Simulation summary

According to r²SCAN+rVV10, Ta3AlC2 (space group P63/mmc) has a Wad on Ni(111) (r²SCAN+rVV10) of 5.62 J/m².